At the rev-vdW-DF2 level, NHN(a) → N2(a) + H(a) on the Cu(111) facet (remark: the saddle is mainly another motion than the bond's breaking) shows a d_TS(N-H), breaking bond of 1.06 angstrom, a ν_imag of the transition state (magnitude, slab frozen) of 145 1/cm, a net QTAIM charge on the adsorbate in the transition state of -0.21 e and a zero-point vibrational energy correction to the forward reaction barrier of -0.06 eV.
At the hybrid DFT (HSE06) level, the F_O defect in melt-quenched amorphous InGaZnO4 (quench rate: 3 K/ps) (at an O site originally bonded to Ga at 1.84 Å, Ga at 1.86 Å, In at 2.20 Å) (remark: a learned potential made the glass; not checked against measurements; one site in one model) shows a (−/+) thermodynamic transition level below the conduction band edge of -0.60 eV.
At the transition-state theory on optB88-vdW//r2SCAN+rVV10 level, MoF6 adsorbed on a full inhibitor layer of butanethiol (bound by BuSH → C4H9* + S* + ½ H2; 2.7 per nm²), less one molecule per cell, on bare W(110) (1.48 nm² cell) (remark: not checked against measurements; with estimated vibrations) shows an Arrhenius activation energy of molecular desorption at 400 °C of 2.92 eV, a log10 of the molecular desorption rate constant in s⁻¹ at 250 °C of -11.6, a log10 of the molecular desorption rate constant in s⁻¹ at 400 °C of -5.3 and a log10 of the molecular desorption rate constant in s⁻¹ at 550 °C of -1.4.
At the DFT (r2SCAN) level, an In atom (neighbours O at 2.06, 2.12, 2.21, 2.23, 2.28 and 2.57 Å; nearest metal In at 3.18 Å; 4.34 Å from the defect) at an O vacancy (charge +1; the missing O was bonded to 4 In; nearest metals In at 2.0 Å, In at 2.3 Å, In at 2.4 Å, In at 2.6 Å and In at 3.7 Å) in In-Ga-Zn oxide (amorphous, 5:1:3 metal atomic ratio) (remark: not checked against measurements; a learned potential made the glass; it may ionize in a larger cell; this method's Ga and In couplings were 30 to 70% too small in two measured radicals; the isotropic part lacks core polarization; this form is never the stable one in HSE06) shows an isotropic ¹¹⁵In HFCC of 130 MHz, a weakest principal hyperfine coupling to the indium-115 nucleus of 129 MHz, a principal value of A(¹¹⁵In) with the second-largest magnitude of 129 MHz and a principal hyperfine parameter A_ii of ¹¹⁵In (largest in magnitude) of 133 MHz.
According to binary-encounter-Bethe (BEB) theory on Hartree-Fock orbitals with an ωB97M-V threshold, gaseous Si(NMe2)3(OiPr) (name: tris(dimethylamino)(isopropoxy)silane) (remark: not checked against measurements) has a 8 eV total electron ionisation (EI) cross-section of 0.0256 Å², a 10 eV total electron ionisation (EI) cross-section of 0.486 Å², a 12 eV total electron ionisation (EI) cross-section of 1.36 Å², a 15 eV total electron ionisation (EI) cross-section of 3.66 Å², a 20 eV total electron ionisation (EI) cross-section of 10.7 Å² and a 30 eV total electron ionisation (EI) cross-section of 22.1 Å².
At the DFT (r2SCAN) level, HfO2:Si (Pca2₁, Si on 6.25% of cation sites) ((111) film at -2% biaxial strain, one quasi-random Hf30Si2O64 cell, uniform polarization reversal with the polar and spacer layers swapping roles) (remark: not checked against measurements) shows an energy difference between the reversed and initial states at fixed dopant positions of 0.0 meV per formula unit and a spontaneous polarisation along c, taken as half the switched charge of 40.7 μC/cm².
At the RPBE on rescaled r2SCAN geometries level, an excess nitrogen atom in a-TiSi (in one cell, at the highest saddle of the easiest endless path, with nearby atoms Ti 1.93, Si 1.95, Si 2.01, Ti 2.02, Ti 2.04 Å away, without zero-point energy) (remark: not checked against measurements; for H in metallic glasses such barriers are mostly above the measured ones; a learned potential made the glass) shows an E_a for permeation from N2(g) per atom of 0.50 eV.
According to r2SCAN-D4//ωB97X-D3(BJ), the gas-phase dissociative ionization e⁻ + TiMe2 → TiMe + CH3⁺ + 2 e⁻ (remark: not checked against measurements) has a thermochemical onset at 0 K of 12.69 eV.
According to DFT (r2SCAN), an O atom (neighbours Ga at 1.87 Å (which has 4 O), Ga at 1.95 Å (5 O), In at 2.25 Å (5 O); H at 2.21 Å; 2.21 Å from the defect) at interstitial H (charge 0; as H on metal; nearest metals Zn at 1.9 Å, In at 2.2 Å, Ga at 2.2 Å, Ga at 3.1 Å and Ga at 3.3 Å) in In-Ga-Zn oxide (amorphous, 1:3:2 metal atomic ratio) (remark: a learned potential made the glass; the structure isn't a minimum in HSE06; this form is never the stable one in HSE06) has a s-orbital spin population in the atom's PAW sphere of 0.005 electrons and a p-electron spin moment of the atom within its PAW sphere of 0.117 electrons.
At the r2SCAN ΔSCF on r2SCAN+rVV10 geometries level, an O atom (bonded to N) of intact adsorbed N2O on adsorbate-free Si(100) with buckled Si-Si dimers in a p(2×2) arrangement (coverage 0.85 per nm²) (remark: not checked against measurements; at best metastable, as a reacted form is lower; less sure, as electrons probably drifted into a level that the hole pulls down) shows a chemical shift ΔE_b of the oxygen 1s binding energy relative to oxygen bonded to nitrogen in N2O vapour of -5.96 eV and a core-hole screening part of the O 1s CLS relative to O bonded to N in an isolated N2O molecule of -3.75 eV.
According to transition-state theory on rev-vdW-DF2//r2SCAN+rVV10, MoO2Cl2 adsorbed on a full inhibitor layer of phenol (bound by phenol → C6H5O* + H*; 1.7 per nm²) on amorphous Si3N4 with 4.3×10¹⁴ cm⁻² NH2 and 4.3×10¹⁴ cm⁻² NH (1.16 nm² cell) (remark: not checked against measurements; one patch of a glass that a learned potential made; the slab has a lower form; with estimated vibrations) has an Arrhenius activation energy of molecular desorption at 400 °C of 1.20 eV, a log10 of the molecular desorption rate constant in s⁻¹ at 250 °C of 5.9, a log10 of the molecular desorption rate constant in s⁻¹ at 400 °C of 8.5 and a log10 of the molecular desorption rate constant in s⁻¹ at 550 °C of 10.1.
According to HSE06 + Boltzmann transport with a constant mean free path, LuNi2 Laves phase (Fd-3m) (r2SCAN structure) (remark: not checked against measurements) has a transverse orbital magnetoresistance Δρ/ρ at Bλ = 100 T nm (averaged over three axes) of 1.8 %, a transverse orbital magnetoresistance Δρ/ρ at Bλ = 1000 T nm (averaged over three axes) of 45 %, a relative resistivity change from orbital motion in a longitudinal magnetic field, averaged over three axes at Bℓ = 100 T nm of 0.74 % and a relative resistivity change from orbital motion in a longitudinal magnetic field, averaged over three axes at Bℓ = 1000 T nm of 16 %.
At the optB88-vdW//rev-vdW-DF2 level, the fragmentation of adsorbed Ru(C2H4)Cl3 into RuCl3 and C2H4 adspecies on Al-terminated RuAl(100) (remark: the same calculation in rev-vdW-DF2 missed its lab check; the program warned about an electronic state) shows an activation energy from the adsorbed reactant of 1.37 eV.
At the BEEF-vdW on rev-vdW-DF2 geometries level, an ordered monolayer of the phosphonic acid C2H7O3P (R-PO(OH)2 → RPO3H* + ½ H2, R = ethyl) on clean TiN(100) surface (3.74 molecules per nm², 1 per cell) (remark: this kind of calculation missed its lab check; such changes were mostly too negative) shows a change in work function after coating (Δφ) of 0.49 eV.
At the r2SCAN+rVV10//rev-vdW-DF2 level, COOH(ads) on CoSi2(111) with Si termination (remark: the same calculation in rev-vdW-DF2 missed its lab check) shows a formation energy E_f with respect to gaseous H2O, CH4 and H2 of 1.30 eV.
At the r2SCAN on r2SCAN+rVV10 geometries level, a surface Ni atom (bonded to 6 Al and 4 Ni, and to Sn of the adsorbate; 0.1 Å below the adsorbate-free surface's top heavy atom) beside intact adsorbed Sn(NMe2)4 on clean NiAl(110) (coverage 1.08 per nm²) (remark: partly dissociated, with a bond stretched by over 18%) shows a Bader charge on Ni in the ground state of -1.74 e and a Bader charge on Ni in the core-hole state, including the charge of the hole of -0.97 e.